First-principles data

NiPdTe2 (P-1) by DFT (r2SCAN) → real part of the dielectric function at 633 nm -6.6, imaginary part of the dielectric constant at a wavelength of 633 nm 13
CaZnBi (C2/m) by r2SCAN+rVV10 → real part of the dielectric function at 633 nm 17, imaginary part of the dielectric constant at a wavelength of 633 nm 18
Zr4Ga2CN (P-3m1) by DFT (r2SCAN) → real part of the dielectric function at 633 nm 3.0, imaginary part of the dielectric constant at a wavelength of 633 nm 22
Ti3Zn4Al2 (C2/m) by DFT (r2SCAN) → real part of the dielectric function at 633 nm 1.5, imaginary part of the dielectric constant at a wavelength of 633 nm 16